| Compound | Symmetry | Theory | Result |
|---|---|---|---|
| silver orthovanadate (Ag3VO4) | Pmn2_1, no. 31 | r²SCAN | Ag 4d PDOS per atom integrated over occupied states 9.8; barycentre of the filled part of the Ag 4d band referenced to the valence band edge E_v -1.99 eV; V 3d PDOS per atom integrated over occupied states 3.0; barycentre of the filled part of the V 3d band referenced to the valence band edge E_v -3.97 eV; O 2p PDOS per atom integrated over occupied states 4.9; barycentre of the filled part of the O 2p band referenced to the valence band edge E_v -3.46 eV |
| AgPtO2 | C2/m, no. 12 | r²SCAN | Ag 4d PDOS per atom integrated over occupied states 9.7; barycentre of the filled part of the Ag 4d band referenced to the valence band edge E_v -3.77 eV; Pt 5d PDOS per atom integrated over occupied states 8.0; barycentre of the filled part of the Pt 5d band referenced to the valence band edge E_v -3.89 eV; O 2p PDOS per atom integrated over occupied states 4.9; barycentre of the filled part of the O 2p band referenced to the valence band edge E_v -5.04 eV |